[DFT-r2SCAN] amorphous InZnO_x (In/Zn = 5/1), O atom (bonded to 2 In and 2 Zn; 3.38 Å from the defect) at interstitial H (charge -1; as a hydroxyl; nearest metals Zn at 2.1 Å, In at 2.5 Å, In at 2.5 Å, In at 2.6 Å and In at 3.2 Å) (remark: such values missed their lab check; a learned potential made the glass; it may ionize in a larger cell; metals trap two of the electrons, and in HSE06 such forms are almost never as stable as charge +1): quadrupole coupling C_Q of ¹⁷O = -2.27 MHz, field-gradient asymmetry η = 0.76
[LAK on r2SCAN geometries] In-Ga-Zn oxide (amorphous, 4:2:3 metal atomic ratio), O atom (bonded to 1 In and 3 Zn; 2.87 Å from the defect) at interstitial H (charge -1; as a hydroxyl; nearest metals Zn at 2.7 Å, Ga at 2.7 Å, Zn at 2.7 Å, In at 2.8 Å and In at 3.0 Å) (remark: such values missed their lab check; a learned potential made the glass; metals trap two of the electrons, and in HSE06 such forms are almost never as stable as charge +1; includes a lasting rearrangement of the glass): quadrupole coupling C_Q of ¹⁷O = 2.08 MHz
[LAK on r2SCAN geometries] amorphous InGaO_x (In/Ga = 1/1), O atom (bonded to 1 In and 2 Ga at 1.91 to 2.15 Å), defect-free, quenched sample 2 (remark: such values missed their lab check; a learned potential made the glass): quadrupole coupling C_Q of ¹⁷O = 5.49 MHz
[HSE06 on r2SCAN geometries] amorphous In-Ga-Zn oxide (In:Ga:Zn = 1:1:4), O atom (bonded to 3 Zn; 1.90 Å from the defect) at interstitial H (charge +1; as a hydroxyl; nearest metals Zn at 2.3 Å, Zn at 2.4 Å, Zn at 2.4 Å, Zn at 2.6 Å and Zn at 2.7 Å) (remark: such values missed their lab check; a learned potential made the glass; includes a lasting rearrangement of the glass): quadrupole coupling C_Q of ¹⁷O = 3.29 MHz
[DFT-r2SCAN] amorphous GaZnO_x (Ga/Zn = 1/1), O atom (bonded to 1 Ga and 2 Zn at 1.86 to 1.93 Å), defect-free, quenched sample 2 (remark: such values missed their lab check; a learned potential made the glass): quadrupole coupling C_Q of ¹⁷O = 4.68 MHz, field-gradient asymmetry η = 0.61
[HSE06 on r2SCAN geometries] amorphous InZnO_x (In/Zn = 2/1), O atom (bonded to 3 In and 1 Zn; 2.89 Å from the defect) at interstitial H (charge -1; as H on metal; nearest metals In at 1.9 Å, In at 2.1 Å, In at 3.6 Å, In at 3.7 Å and In at 3.8 Å) (remark: such values missed their lab check; a learned potential made the glass; usually not the lowest form at this charge; the sign means little, as η is near 1): quadrupole coupling C_Q of ¹⁷O = -2.96 MHz
[LAK on r2SCAN geometries] In-Ga-Zn oxide (amorphous, 5:1:3 metal atomic ratio), O atom (bonded to 1 Ga and 2 Zn; 3.19 Å from the defect) at interstitial H (charge +1; as a hydroxyl; nearest metals Ga at 2.4 Å, Zn at 2.5 Å, Zn at 2.6 Å, Zn at 3.1 Å and Ga at 3.2 Å) (remark: such values missed their lab check; a learned potential made the glass; includes a lasting rearrangement of the glass): quadrupole coupling C_Q of ¹⁷O = 4.56 MHz
[DFT-r2SCAN] In-Ga-Zn oxide (amorphous, 3:1:1 metal atomic ratio), O atom (bonded to 2 In, 1 Ga and 1 Zn at 1.98 to 2.27 Å), defect-free, quenched sample 2 (remark: such values missed their lab check; a learned potential made the glass): quadrupole coupling C_Q of ¹⁷O = 1.94 MHz, field-gradient asymmetry η = 0.86
[HSE06 on r2SCAN geometries] amorphous InGaZnO4 of low density (4.75 g/cm³), O atom (of a hydroxyl; neighbours Ga at 1.87 Å (which has 4 O), In at 2.19 Å (6 O), In at 2.60 Å (5 O); H at 0.993 Å; 0.99 Å from the defect) at interstitial H (charge +1; as a hydroxyl; nearest metals Ga at 2.3 Å, Ga at 2.6 Å, In at 2.7 Å, Ga at 2.9 Å and Ga at 3.1 Å) (remark: such values missed their lab check; a learned potential made the glass; includes a lasting rearrangement of the glass): quadrupole coupling C_Q of ¹⁷O = -4.95 MHz, field-gradient asymmetry η = 0.84
[LAK on r2SCAN geometries] In-Ga-Zn oxide (amorphous, 3:1:2 metal atomic ratio), O atom (neighbours Zn at 1.97 Å (which has 5 O), In at 2.10 Å (5 O), In at 2.18 Å (5 O), In at 2.27 Å (5 O); 2.55 Å from the defect) at an O vacancy holding one H (charge +1; as H on metal; the missing O was bonded to 4 In; nearest metals In at 2.1 Å, In at 2.3 Å, In at 2.3 Å, In at 2.5 Å and Ga at 3.5 Å) (remark: such values missed their lab check; a learned potential made the glass; the sign means little, as η is near 1): quadrupole coupling C_Q of ¹⁷O = 3.08 MHz, field-gradient asymmetry η = 0.89
[DFT-r2SCAN] amorphous In-Ga oxide (In:Ga = 2:1), O atom (bonded to 2 In and 1 Ga at 1.85 to 2.15 Å) (the lower in coupling of 2 such), defect-free, quenched sample 2 (remark: such values missed their lab check; a learned potential made the glass): quadrupole coupling C_Q of ¹⁷O = 4.37 MHz, field-gradient asymmetry η = 0.18
[HSE06 on r2SCAN geometries] In-Ga-Zn oxide (amorphous, 2:1:1 metal atomic ratio), O atom (bonded to 1 In, 1 Ga and 2 Zn; 2.91 Å from the defect) at interstitial H (charge -1; as H on metal; nearest metals Zn at 1.6 Å, In at 2.0 Å, In at 2.4 Å, Zn at 2.8 Å and Ga at 3.7 Å) (remark: such values missed their lab check; a learned potential made the glass; usually not the lowest form at this charge; includes a lasting rearrangement of the glass; the sign means little, as η is near 1): quadrupole coupling C_Q of ¹⁷O = -2.94 MHz
[HSE06 on r2SCAN geometries] amorphous InGaO_x (In/Ga = 1/2), O atom (bonded to 1 In and 2 Ga; to 2 In and 1 Ga without the defect; 2.06 Å from the defect) at an O vacancy (charge 0; the missing O was bonded to 2 In and 2 Ga; nearest metals Ga at 1.8 Å, In at 1.8 Å, Ga at 2.2 Å, In at 2.8 Å and Ga at 3.5 Å) (remark: such values missed their lab check; a learned potential made the glass; includes a lasting rearrangement of the glass): quadrupole coupling C_Q of ¹⁷O = 4.62 MHz
[DFT-r2SCAN] In-Ga-Zn oxide (amorphous, 2:3:1 metal atomic ratio), O atom (bonded to 2 In and 1 Ga; 3.71 Å from the defect) at an O vacancy (charge 0; the missing O was bonded to 2 In and 1 Ga; nearest metals In at 2.2 Å, In at 2.3 Å, Ga at 2.9 Å, In at 3.0 Å and Zn at 3.4 Å) (remark: such values missed their lab check; a learned potential made the glass; it may ionize in a larger cell): quadrupole coupling C_Q of ¹⁷O = 4.09 MHz, field-gradient asymmetry η = 0.89
[LAK on r2SCAN geometries] amorphous In-Ga-Zn oxide (In:Ga:Zn = 1:4:1), O atom (bonded to 1 In and 3 Ga; to 1 In and 2 Ga without the defect; 3.33 Å from the defect) at an O vacancy holding one H (charge -1; as H on metal; the missing O was bonded to 1 In and 2 Ga; nearest metals Ga at 1.7 Å, In at 1.8 Å, Ga at 2.3 Å, Ga at 3.2 Å and Ga at 3.3 Å) (remark: such values missed their lab check; a learned potential made the glass; metals trap two of the electrons, and in HSE06 such forms are almost never as stable as charge +1): quadrupole coupling C_Q of ¹⁷O = 2.71 MHz
[HSE06 on r2SCAN geometries] In-Ga-Zn oxide (amorphous, 1:3:6 metal atomic ratio), O atom (bonded to 2 Ga and 1 Zn; 3.03 Å from the defect) at interstitial H (charge -1; as H on metal; nearest metals Zn at 1.7 Å, In at 1.9 Å, Zn at 2.8 Å, Zn at 2.9 Å and Zn at 3.2 Å) (remark: such values missed their lab check; a learned potential made the glass; usually not the lowest form at this charge): quadrupole coupling C_Q of ¹⁷O = 4.12 MHz
[DFT-r2SCAN] amorphous InGaO_x (In/Ga = 3/1), O atom (neighbours Ga at 1.85 Å (which has 4 O), In at 2.17 Å (5 O), In at 2.23 Å (6 O), In at 2.56 Å (6 O); 2.81 Å from the defect) at interstitial H (charge -1; as H on metal; nearest metals In at 1.9 Å, In at 2.0 Å, Ga at 2.8 Å, Ga at 3.2 Å and In at 3.4 Å) (remark: such values missed their lab check; a learned potential made the glass; usually not the lowest form at this charge): quadrupole coupling C_Q of ¹⁷O = -2.98 MHz, field-gradient asymmetry η = 0.32
[HSE06 on r2SCAN geometries] amorphous In-Ga-Zn oxide (In:Ga:Zn = 2:2:1), O atom (bonded to 1 In and 2 Ga at 1.85 to 2.11 Å) (the lower in coupling of 2 such), defect-free, quenched sample 5 (remark: such values missed their lab check; a learned potential made the glass): quadrupole coupling C_Q of ¹⁷O = 4.62 MHz
[HSE06 on r2SCAN geometries] amorphous InZnO_x (In/Zn = 1/1), O atom (bonded to 2 In and 2 Zn; 2.96 Å from the defect) at interstitial H (charge -1; as H on metal; nearest metals Zn at 1.7 Å, In at 1.8 Å, In at 3.1 Å, Zn at 3.1 Å and In at 3.3 Å) (remark: such values missed their lab check; a learned potential made the glass; usually not the lowest form at this charge; includes a lasting rearrangement of the glass): quadrupole coupling C_Q of ¹⁷O = 1.43 MHz
[HSE06 on r2SCAN geometries] In-Ga-Zn oxide (amorphous, 5:1:6 metal atomic ratio), O atom (bonded to 2 In and 1 Zn; to 2 In and 2 Zn without the defect; 3.71 Å from the defect) at interstitial H (charge +1; as a hydroxyl; nearest metals Zn at 2.5 Å, Zn at 2.6 Å, In at 2.6 Å, In at 2.6 Å and In at 2.8 Å) (remark: such values missed their lab check; a learned potential made the glass): quadrupole coupling C_Q of ¹⁷O = 5.08 MHz
[LAK on r2SCAN geometries] amorphous Ga-Zn oxide (Ga:Zn = 5:1), O atom (bonded to 3 Ga; to 4 Ga without the defect; 3.36 Å from the defect) at interstitial H (charge +1; as a hydroxyl; nearest metals Ga at 2.3 Å, Ga at 2.4 Å, Ga at 2.5 Å, Ga at 2.5 Å and Ga at 3.1 Å) (remark: such values missed their lab check; a learned potential made the glass): quadrupole coupling C_Q of ¹⁷O = 3.84 MHz
[HSE06 on r2SCAN geometries] In-Ga-Zn oxide (amorphous, 10:1:1 metal atomic ratio), O atom (neighbours Zn at 1.94 Å (which has 4 O), In at 2.05 Å (5 O), In at 2.12 Å (6 O); 3.88 Å from the defect) at an O vacancy holding one H (charge -1; as H on metal; the missing O was bonded to 4 In; nearest metals In at 2.2 Å, In at 2.2 Å, In at 2.2 Å, In at 2.3 Å and In at 3.6 Å) (remark: such values missed their lab check; a learned potential made the glass; it may ionize in a larger cell; metals trap two of the electrons, and in HSE06 such forms are almost never as stable as charge +1; the sign means little, as η is near 1): quadrupole coupling C_Q of ¹⁷O = -2.36 MHz, field-gradient asymmetry η = 0.91
[DFT-r2SCAN] In-Ga-Zn oxide (amorphous, 1:1:2 metal atomic ratio), O atom (bonded to 2 Ga and 1 Zn; 3.70 Å from the defect) at an O vacancy holding one H (charge -1; as H on metal; the missing O was bonded to 1 In, 1 Ga and 2 Zn; nearest metals In at 1.7 Å, In at 2.1 Å, Zn at 2.2 Å, Ga at 2.7 Å and Zn at 3.2 Å) (remark: such values missed their lab check; a learned potential made the glass; metals trap two of the electrons, and in HSE06 such forms are almost never as stable as charge +1; includes a lasting rearrangement of the glass): quadrupole coupling C_Q of ¹⁷O = 4.22 MHz, field-gradient asymmetry η = 0.51
[DFT-r2SCAN] amorphous Ga2O3, O atom (bonded to 3 Ga at 1.85 to 1.99 Å), defect-free, quenched sample 2 (remark: such values missed their lab check; a learned potential made the glass): quadrupole coupling C_Q of ¹⁷O = 5.06 MHz, field-gradient asymmetry η = 0.12